Within optB88-vdW, orthorhombic GeSnO₃ in Amm2, No. 38 (remark: without LO-TO splitting) is found to have a highest phonon wavenumber at q = 0 (without LO–TO splitting) of 671 cm^-1.